DFT results

| Compound | Space group | Method | Density of states within about 0.4 eV of the Fermi level [states/eV per atom] |
|---|---|---|---|
| In2Al6As7Bi | P3m1 | GGA-PBEsol | 0.158 |